DFT results

crystal; system; method; remark; classical e⁻ capture barrier (CCD curve crossing, q_initial = 0) [eV]
monoclinic HfO2; ruthenium at an interstitial site, net spin 0 μB at charge 0 and 1 μB at charge -1, in a metastable form at charge -1; DD-r²SCAN; "one charge is never the lowest (negative U); from an extrapolated curve; such barriers missed their lab check, and real ones can be far lower"; 0.00